{"formula": "rhombohedral SnSiF6", "sg": "No. 166", "xc": "r2SCAN+rVV10", "calculated bandgap [eV]": 5.5}
{"formula": "tetragonal CaCdSn2As4", "sg": "No. 82", "xc": "r2SCANh", "calculated bandgap [eV]": 1.0}
{"formula": "SrMgB2O5", "sg": "Pbca", "case": "(010) surface", "xc": "r²SCAN", "surface formation energy [J/m²]": 0.5}
{"formula": "hexagonal Hf2AsTe", "sg": "No. 194", "xc": "r²SCAN", "net magnetization [μB/atom]": 0.0}